tantalum metal (space group P4_2/mnm), hydrogen interstitial (H(i)), alternative low-energy site, H coordinated by 4 Ta, 1.93 Å from the nearest ideal Ta position; r2SCAN; H vibrational energy ħω (lowest of three modes, frozen host lattice) 113 meV; intermediate ħω of the three localized H modes in a rigid host lattice 150 meV; highest vibrational mode energy ħω of H (host atoms fixed) 157 meV
hafnium diboride (space group P6/mmm), interstitial hydrogen diffusion, highest-energy TS for 3D migration, H neighbors: 2 B; r2SCAN; lower local-mode energy ħω_⊥ of hydrogen transverse to the path (frozen host) 217 meV; ħω of H (stiffer of two modes perpendicular to the path, fixed host) 270 meV